Simulation summary

Compound; Symmetry; System; Functional; Remark; E_surf [J m-2]
Sn6CuNi(10-10) surface; R-3; 8.9 Å film; DFT-LDA; doubtful: it includes the strain energy of another functional's geometry; 0.67
Ga2Ni2Ba(100) surface; I4/mmm; 4.2 Å film; DFT (PBEsol); -; 0.87
Al3CuY2(010) surface; Cm; 4.4 Å film; r2SCAN meta-GGA; -; 1.40
SnPb5S6(010) surface; C2/m; 6.2 Å film; CHGNet 0.3.0 (machine-learned potential); -; 0.21
Al2Ru(010) surface; Fddd; 10.0 Å film; r²SCAN+rVV10; doubtful: it includes the strain energy of another functional's geometry; 2.84
MnGe; P6/mmm; (10-11) surface, 10.8 Å film; SevenNet-l3i5 (machine-learned potential); -; 1.62
Ni5Al; Pmmn; (010) surface, 11.1 Å film; HSEsol; doubtful: it includes the strain energy of another functional's geometry; 2.01
GaCuPt2(100) surface; I4/mmm; 9.9 Å film; HISS+SOC; doubtful: it includes the strain energy of another functional's geometry; 1.88